Calculated properties

rev-vdW-DF2 run on reaction Si(CH₃)₂(CHCH₂)* → Si(CH₃)(CHCH₂)* + CH₃* on Al/Cu-terminated θ-CuAl₂(101) finished: r(Si···C) of the scissile bond in the transition structure = 2.69 Å, ν_imag of the transition state (magnitude, slab frozen) = 124 cm⁻¹, q_ads(TS), net Bader charge = -1.62 e, ΔE_ZPE‡ for the forward reaction = -0.06 eV